Simulation summary

PBEsol run on Sm3LaN4 (space group Pm-3m) (remark: doubtful: the cell and its end members may not have kept one structure) finished: energy of mixing from SmN and LaN in the Fm-3m structure = 40.22 meV/atom